First-principles data

ωB97M-V/SMD//B3LYP-D4 run on Si–N bond cleavage in the silicon nitride cluster model Si(NH2)2(OH)-NHSiH3 by HF with HCl in aqueous solution, 3 further explicit waters, etchant at 1 mol/L, its parts already together, associative path (remark: this method missed its lab check) finished: G(INT4, adduct) − G(separated reactants) at 25 °C = -134.2 kJ/mol, free energy of TS5 (Si-N bond breaking) at 25 °C with respect to the separated reactants = -109.4 kJ/mol, Gibbs free energy of the product complex relative to the separated reactants at 25 °C = -145.4 kJ/mol
DFT-r2SCAN run on amorphous InGaZnO4, O atom (bonded to 1 In and 3 Zn; 2.76 Å from the defect) at interstitial H (charge +1; as a hydroxyl; nearest metals Zn at 2.4 Å, Zn at 2.5 Å, Zn at 2.6 Å, In at 2.7 Å and Zn at 2.9 Å) (remark: such values missed their lab check; a learned potential made the glass; includes a lasting rearrangement of the glass) finished: ¹⁷O quadrupole coupling C_Q (eQV_zz/h) = 2.22 MHz, asymmetry parameter η of the electric field gradient tensor = 0.20
harmonic transition-state theory on optB88-vdW//rev-vdW-DF2 run on the reaction Mo(NH)F3* + H* → Mo(NH)F2* + HF* on Mo/N-terminated β-Mo2N(001) (remark: the same calculation in rev-vdW-DF2 missed its lab check on barriers) finished: lg(k_f/s⁻¹) at 200 °C, site-normalised, unit coverages = -11.0, lg(k_f/s⁻¹) at 300 °C, site-normalised, unit coverages = -6.6, lg(k_f/s⁻¹) at 400 °C, site-normalised, unit coverages = -3.5, log10 k_b (s⁻¹ per site, unit coverages) at 300 °C = 9.4
DFT-r2SCAN run on Mo at the Σ11 (113)[1-10] symmetric tilt grain boundary in fcc Rh, substituting for Rh 1.3 Å from the boundary plane, one solute atom per 0.84 nm² (remark: this method missed its lab check) finished: solute segregation energy, referenced to a substitutional site in bulk Rh (negative values favour segregation) = -0.01 eV
PBE0-D3(BJ) run on gas-phase reaction Ta(NEtMe)5 → Ta(NEtMe)4 + NEtMe finished: interatomic distance from tantalum to the nitrogen atom of the leaving ligand in the reactant = 2.040 Å, cumulative Wiberg-Mayer bond order of the leaving ligand to the remaining fragment = 0.92, compliance-based force constant of the bond that breaks = 271 N/m, Σq_Bader over the atoms of the leaving ligand, reactant state = -0.54 e, electronic dissociation energy to frozen fragments = 382 kJ/mol
r2SCAN on r2SCAN+rVV10 geometries run on bare Cu(111), C atom (bonded to 2 H and O, and to Cu of the surface) of intact adsorbed HCHO, coverage 1.14 per nm² finished: ground-state QTAIM charge of C = 0.48 e, Bader charge on C in the core-hole state, including the charge of the hole = -0.53 e, Bader electrons gained by the adsorbate upon core-hole creation (overestimates the charge transfer) = 0.96
r2SCAN on r2SCAN+rVV10 geometries run on amorphous SiO2 bearing 4.1 OH groups per square nanometer, intact adsorbed SiH2(NEt2)2, coverage 0.69 per nm² (remark: one small patch, and a learned potential made the glass; the surface is metastable, as it has a lower form) finished: change in the vacuum energy level from the adsorbate-free to the adsorbate-covered surface = -0.28 eV
PBEsol on r2SCAN+rVV10 geometries run on freestanding (010)-oriented film of θ-phase Al2O3 (C2/m, 9 cation layers thick), indexed on a 11.8 × 2.9 × 5.6 Å cell, bare (remark: not checked against measurements) finished: surface energy per unit area (mean of both faces) = 1.92 J m⁻², energy relative to the bulk α (corundum, R-3c) phase = 521.6 meV per cation, energy of the crystal that it was cut from relative to the bulk α (corundum, R-3c) phase = 94.7 meV per cation, magnitude of the vacuum potential step across the slab = 0.00 eV
r2SCAN+rVV10 run on Si(111) with a full layer of F, one on each top Si atom, etch step (*Si)3Si• + BCl3(g) → (*Si)3SiCl + BCl2(g) (the dangling bond taking Cl from BCl3), 1.15 nm² cell finished: interatomic Si-Cl distance in the activated complex (bond made by the reaction) = 2.16 Å, chlorine-boron distance in the transition-state geometry, for the bond that breaks = 2.39 Å, lower bound on the imaginary frequency of the transition state = 199 cm^-1
PBEsol + Landauer transport run on Σ67 (337)[1-10] symmetric tilt grain boundary in fcc Ir (remark: the same calculation in r2SCAN missed its lab check) finished: RA product = 0.590 fΩ m², mean electron reflection probability = 54.5 %, areal Landauer conductance = 0.9238 ×10¹⁵ S/m²
r2SCAN on r2SCAN+rVV10 geometries run on SiO2 glass with six Si atoms per OH group (represented by Si36O75H6), reaction Si-OH + HCl → Si-Cl + H2O of one molecule with one Si-OH bond, at one 1.61 Å bond picked for a low transition state, with the attacked Si bonded to 4 O, and the leaving O to 1 H and 1 Si at an angle of 125° to the bond (remark: the same calculation in r2SCAN+rVV10 missed its lab check on reaction energies; the glass is a bond-switching model) finished: ΔE_rxn (vs. free molecule + empty glass, by-product removed to the gas phase, negative = favourable) = 0.47 eV
r2SCAN-D4//ωB97X-D3(BJ) run on reaction SiCl2BrI(g) → SiCl2I(g) + Br(g) (remark: not checked against measurements) finished: BDE at 0 K = 3.69 eV
r2SCAN+rVV10 with HSE06 band edges run on 2H-WSe2 in P63/mmc, Pb on W's site, in the growth that favours it most, with chemical potentials relative to the elements of -1.33 eV for Pb and -1.83 eV for W (remark: not checked against measurements) finished: defect formation energy at the valence band maximum (q = +1) = 4.64 eV, defect formation energy at the valence band maximum (q = 0) = 4.72 eV, defect formation energy at the valence band maximum (q = -1) = 5.33 eV, defect formation energy at the valence band maximum (q = -2) = 6.39 eV, defect formation energy at the valence band maximum (q = -3) = 8.23 eV, defect formation enthalpy with the Fermi energy at midgap = 4.58 eV
r2SCAN on r2SCAN+rVV10 geometries run on adsorbate-free Mo(110), surface Mo atom (bonded to 10 Mo, and to C and O of the adsorbate; level with the adsorbate-free surface's top heavy atom; one of 3 alike) beside the adsorbed product of the step CoCp(CO)2 → Co(C5H5)(CO)* + CO*, coverage 0.89 per nm² (remark: the product may have lower forms) finished: ground-state QTAIM charge of Mo = 0.26 e, Bader charge on Mo in the core-hole state, including the charge of the hole = -0.18 e, CLS_max − CLS_min for Mo 3d5/2 over like atoms (initial state) = 0.13 eV
LDA on r2SCAN+rVV10 geometries run on 180° wall with an (010) wall plane in the polar o-phase (Pca2_1) of ZrO2, with the tetragonal pattern reversed and the polar layers in register, which is locally Pbca, strained across the polar axis by +3% along a and 0% along b (remark: not checked against measurements) finished: domain-wall energy = -13 mJ/m², barrier for rigid one-step wall motion, O staying in its cation tetrahedron = 620.7 mJ/m²
r2SCAN+rVV10 run on acetic acid adsorbed on bare Al(111), coverage 0.91 per nm², intact finished: distortion energy of the surface on adsorption = 0.25 eV, adsorbate distortion energy = 3.69 eV, E_int between the deformed adsorbate and surface = -4.87 eV, non-local van der Waals contribution to the adsorption energy = -0.25 eV